DFT results

| Formula | Space group | Method | Lightness in the CIE L*a*b* color space | CIELAB red-green coordinate a* | CIELAB b* (+ yellow, − blue) | C* |
|---|---|---|---|---|---|---|
| Ba2Mg4ZnIn3 | P-4m2 | r2SCAN | 75 | 4 | -4 | 5 |
| tetragonal intermetallic Mg3Pd12Cu | No. 123 | r2SCAN | 82 | 3 | 0.00 | 3 |
| Sc2AgIn3 | Pmm2 | r2SCAN | 77 | 1 | 5 | 5 |
| Sc6As2Te3Se | C2/m | r2SCAN | 60 | 0.00 | 0.00 | 0.00 |
| tetragonal intermetallic Pd2MnIn | No. 123 | r2SCAN | 75 | -1 | -3 | 3 |
| monoclinic intermetallic Pd8Au2Al | No. 12 | r2SCAN | 83 | 1 | 4 | 4 |
| Tb2B2C3 | Cmmm | r2SCAN | 74 | 0.00 | 6 | 6 |
| orthorhombic cerium osmium nitride (Ce2OsN3) | No. 71 | r2SCAN | 76 | 0.00 | 22 | 22 |